Computed values

## Zr8TeSe2S (Cm, monoclinic), superlattice with 1/1 periodicity
r²SCAN results
mean distance from S to its 6 nearest neighbours: 2.705 Å
mean distance from Te to its 6 nearest neighbours: 2.890 Å